Computed values

dimolybdenum nitride in I4_1/amd, freestanding 0.8-nm-diameter nanowire oriented along the [100] direction, 18 atoms per unit cell, composition Mo12N6
functional: RPBE on rescaled r2SCAN geometries
remark: not checked against measurements; partly reconstructed from the ideal cut
energy ΔE above the bulk crystalline phase (T = 0 K): 0.673 eV per atom
energy relative to bulk, normalised to the nominal surface area (T = 0 K): 1.78 J/m^2

Al3Ti in I4/mmm, free-standing 0.65 nm diameter [100] nanowire, D022 structure, 8 atoms per repeat, as Al6Ti2
functional: PBEsol on rescaled r2SCAN geometries
remark: not checked against measurements
energy ΔE above the bulk crystalline phase (T = 0 K): 1.276 eV per atom
energy relative to bulk, normalised to the nominal surface area (T = 0 K): 2.11 J/m^2

Ru2Si in Pnma, freestanding 0.44-nm-thick (100)-oriented thin film, 10-atomic-layer slab, Ru-terminated on both sides, unrelaxed spacing of 0.18 Å to the subsurface Si layer
functional: PBEsol on rescaled r2SCAN geometries
remark: not checked against measurements
formation energy per atom relative to the bulk compound at 0 K (chemical potential of excess atoms taken from silicon in the diamond structure): 0.816 eV per atom
nominal-area surface energy γ (0 K, excess atoms at the chemical potential of bulk Si in the diamond structure): 2.22 J/m^2

IrAl in Pm-3m, free-standing 3.03 nm thick (111) film, 35 atomic layers, both faces Al-terminated
functional: PBEsol on rescaled r2SCAN geometries
remark: not checked against measurements
energy per atom relative to the bulk crystal at 0 K (excess atoms referenced to Al metal): 0.080 eV per atom
surface energy per nominal area at 0 K (excess atoms referenced to Al metal): 1.44 J/m^2

AlPt in P2_13, freestanding 1.09-nm-diameter nanowire oriented along the [111] direction, 54 atoms per unit cell, composition Al27Pt27
functional: PBEsol on rescaled r2SCAN geometries
remark: not checked against measurements; partly reconstructed from the ideal cut
energy ΔE above the bulk crystalline phase (T = 0 K): 0.725 eV per atom
energy relative to bulk, normalised to the nominal surface area (T = 0 K): 2.18 J/m^2

CuAl2 in I4/mcm, free-standing 1.84 nm thick (110) film, 17 atomic layers, both faces Al-terminated and cut 1.35 Å above the next Al layer
functional: r²SCAN
remark: not checked against measurements
energy per atom relative to the bulk crystal at 0 K (excess atoms referenced to Al metal): 0.111 eV per atom
surface energy per nominal area at 0 K (excess atoms referenced to Al metal): 1.13 J/m^2

silver in Fm-3m, freestanding 2.04-nm-diameter nanowire oriented along the [110] direction, 55 atoms in one repeat length
functional: r²SCAN
remark: not checked against measurements
energy ΔE above the bulk crystalline phase (T = 0 K): 0.213 eV per atom
energy relative to bulk, normalised to the nominal surface area (T = 0 K): 1.01 J/m^2

cobalt disilicide in Fm-3m, freestanding 0.82-nm-thick (111)-oriented thin film, 8 atomic layers, symmetric Si termination, as-cut d12 = 1.53 Å to the subsurface Si layer
functional: PBEsol on rescaled r2SCAN geometries
remark: not checked against measurements
formation energy per atom relative to the bulk compound at 0 K (chemical potential of excess atoms taken from silicon in the diamond structure): 0.361 eV per atom
nominal-area surface energy γ (0 K, excess atoms at the chemical potential of bulk Si in the diamond structure): 1.89 J/m^2

MoP in P-6m2, free-standing 0.8 nm thick (0001) film, 5 atomic layers, both faces Mo-terminated
functional: RPBE on rescaled r2SCAN geometries
remark: not checked against measurements
energy per atom relative to the bulk crystal at 0 K (excess atoms referenced to Mo metal): 0.691 eV per atom
surface energy per nominal area at 0 K (excess atoms referenced to Mo metal): 3.02 J/m^2

cobalt in P6_3/mmc, freestanding 1.39-nm-thick (0001)-oriented thin film, 7 monolayers
functional: r2SCAN on rescaled PBEsol geometries
remark: not checked against measurements
energy ΔE above the bulk crystalline phase (T = 0 K): 0.210 eV per atom
energy relative to bulk, normalised to the nominal surface area (T = 0 K): 2.21 J/m^2

tantalum arsenide in I4_1md, freestanding 1.17-nm-thick (001)-oriented thin film, 8-atomic-layer slab, asymmetrically terminated, topmost layer Ta
functional: PBEsol on rescaled r2SCAN geometries
remark: not checked against measurements
energy ΔE above the bulk crystalline phase (T = 0 K): 0.438 eV per atom
energy relative to bulk, normalised to the nominal surface area (T = 0 K): 2.39 J/m^2

Au in Fm-3m, free-standing 0.55 nm diameter [110] nanowire, 4 atoms per repeat
functional: r²SCAN
remark: not checked against measurements
energy ΔE above the bulk crystalline phase (T = 0 K): 0.896 eV per atom
energy relative to bulk, normalised to the nominal surface area (T = 0 K): 1.13 J/m^2

trimolybdenum silicide in Pm-3n, freestanding 0.67-nm-thick (100)-oriented thin film, 5 atomic planes, Mo/Si termination top and bottom
functional: RPBE on rescaled r2SCAN geometries
remark: not checked against measurements
formation energy per atom relative to the bulk compound at 0 K (chemical potential of excess atoms taken from silicon in the diamond structure): 0.594 eV per atom
nominal-area surface energy γ (0 K, excess atoms at the chemical potential of bulk Si in the diamond structure): 2.16 J/m^2

titanium disilicide in Fddd, freestanding 1.21-nm-diameter nanowire oriented along the [100] direction, axes chosen so that a < b < c, 39-atom Ti13Si26 repeat unit
functional: RPBE on rescaled r2SCAN geometries
remark: not checked against measurements; partly reconstructed from the ideal cut
energy ΔE above the bulk crystalline phase (T = 0 K): 0.482 eV per atom
energy relative to bulk, normalised to the nominal surface area (T = 0 K): 1.63 J/m^2

tungsten in Im-3m, freestanding 0.63-nm-thick (100)-oriented thin film, 4 monolayers
functional: PBEsol on rescaled r2SCAN geometries
remark: not checked against measurements
energy ΔE above the bulk crystalline phase (T = 0 K): 1.345 eV per atom
energy relative to bulk, normalised to the nominal surface area (T = 0 K): 4.32 J/m^2

Al3Sc in Pm-3m, free-standing 1.84 nm thick (100) film, 9 atomic layers, both faces Al-terminated
functional: PBEsol on rescaled r2SCAN geometries
remark: not checked against measurements
energy per atom relative to the bulk crystal at 0 K (excess atoms referenced to Al metal): 0.153 eV per atom
surface energy per nominal area at 0 K (excess atoms referenced to Al metal): 1.33 J/m^2